crystal & case & method & remark & result \\
\hline
α-cristobalite SiO$_{2}$(101) surface with 4.9 single silanol groups/nm² & reaction O-Si(OMe)3* + H2O → O-Si(OH)(OMe)2* + MeOH (co-reactant's ligand exchange; following O-H* + Si(OMe)4 → O-Si(OMe)3* + MeOH; the grafted Si is bonded to one O of the surface), lateral cell size 1.63 nm² & r2SCAN+rVV10 & - & zero-point correction to the activation barrier (from the adsorbed state) -0.08 eV; zero-point correction to the transition-state energy (relative to the separated reactants) 0.02 eV; zero-point correction to the adsorption energy before reaction 0.10 eV; zero-point correction to the reaction energy (from the separated reactants to the separated products) 0.05 eV \\
MoO$_{2}$* on Mo$_{3}$Si(110) (Si-terminated) with 8.9 O per nm² pre-adsorbed & lateral cell area: 1.35 nm² & rev-vdW-DF2 & the surface itself rearranges; the layer rearranges into a lower form than its reference; the layer has a lower arrangement that the search missed & shortest bond from adsorbate Mo to surface Si 2.42 Å; shortest bond from adsorbate Mo to surface Mo 2.76 Å; shortest bond from adsorbate O to surface Si 1.69 Å; longest Mo-O bond length within the adsorbate 1.89 Å \\